Task: estimate the HSE06-D3(BJ) on r2SCAN+rVV10 geometries result for one Se atom on free-standing graphene with a divacancy whose 4 rim atoms are replaced by N (remark: r2SCAN+rVV10 missed the one such barrier measured; the top is no saddle, but the path's highest minimum; partly strain, at r2SCAN+rVV10's lattice constant).
Answer: energy relative to the free atom (at the transition state for passing through) -1.19 eV